Computed values

We ran PBEsol on ZrO₂:(Sc,Cl) in the polar Pca2₁ phase, 6.25% cation-site Sc and 3.12% anion-site Cl (mechanically free, single Zr₃₀Sc₂O₆₂Cl₂ SQS, monodomain, long axis as 1, polarization as 3, sign of P taken from the fluorite reference) (remark: not checked against measurements) and found that its d33 is -3.3 pm/V, its d31 is -2.8 pm/V, its d32 is -3.2 pm/V, its d15 is -3.9 pm/V, its d24 is 9.1 pm/V and its d33,f (clamped film, along c) is -5.23 pm/V.
When a freestanding HfO₂ membrane with (111) faces and 5 cation layers, derived from the centrosymmetric Pbcn polymorph ((a, b, c) = (4.9, 5.7, 5.2) Å for indexing, 2:1 F-for-O exchange on both faces, 2 O replaced per face per 48 Å² cell) is calculated with one-shot HSE06 on r2SCAN+rVV10 orbitals and geometries (remark: not checked against measurements; the bare film is only metastable), the substitution energy per O replaced with 2 F, relative to the clean slab, with HF as reactant and H₂O as by-product (negative if exothermic) is -2.377 eV and the ionization energy shift with respect to the bare film (referenced to the bulk band edge, average of both faces) is 1.33 eV.
We ran HSE06 on Fe on Ga's site next to Zn on Ga's site in beta-Ga2O3 in C2/m (charge 0, spin 2, on the Ga site with 4 O at a mean 1.84 Å and the Ga site with 6 O at a mean 2.00 Å, about C1 symmetry, nucleus: O with 2 Ga at 1.85 to 1.94 Å and 1 Fe at 1.96 Å, 1.96 Å from the atom with the most spin) and found that its p contribution to the site's PAW-sphere spin magnetisation is 0.118 electrons.
When Bi diffusing by the vacancy mechanism in tantalum nitride (TaN) in P-6m2, No. 187 (replacing tantalum, with a tantalum-site vacancy as its partner) is calculated with optB86b-vdW on r2SCAN geometries (remark: not checked against measurements; a structure wasn't relaxed in its final electronic state), the binding energy of the solute–vacancy pair (positive values mean binding) is 0.85 eV.
When the reaction Si-O + H2S → Si-SH + H-O of one molecule with one Si-O bond in F-doped silicon oxide (SiOF) with 7 at.% F (amorphous Si₃₆F₈O₆₈ model) (attack at the Si of one SiO4 unit, 1.61 Å bond taken as typical, leaving O shared by 2 Si with a bridging angle of 168°) is calculated with r2SCAN+rVV10 (remark: this method missed its lab check on reaction energies; the glass is a bond-switching model), the ΔG_rxn (25 °C, each gas at 1 bar) is 1.62 eV, the ΔG_rxn (400 °C, each gas at 1 bar) is 2.23 eV and the ΔG_rxn (900 °C, each gas at 1 bar) is 2.98 eV.
When adsorbed CHCH(CH)O on Rh(100) is calculated with rev-vdW-DF2, the d(C_ads–Rh_surf), shortest is 1.99 Å, the d(O_ads–Rh_surf), shortest is 2.04 Å, the maximum C-H bond length within the adsorbate is 1.11 Å, the C–C bond length in the adsorbate is 1.51 Å and the length of the C–O bond in the adsorbed state is 1.45 Å.
We ran r²SCAN on interstitial Ni in MgZnO2 in Pmc21 (an ordered alloy) and found that its nearest-neighbor Ni-O distance (charge state +2) is 2.06 Å and its nearest-neighbor Ni-O distance (charge state +1) is 1.81 Å.
We ran optB88-vdW//rev-vdW-DF2 on Co(CO)₃(NO)* → Co(CO)₂(NO)* + CO* on H-precovered (12.8 nm⁻²) Co/Si-terminated CoSi(100) (lateral cell area: 1.17 nm²) (remark: the same calculation in rev-vdW-DF2 missed its lab check on clean surfaces' barriers; the layer rearranges into a higher form than its reference, and a lower one may exist; the barrier may be far too high, as the top wasn't joined to the reactant; no saddle, as the path falls straight to the products) and found that its E_max(proposed path) − E(gas-phase reactant) is -0.30 eV.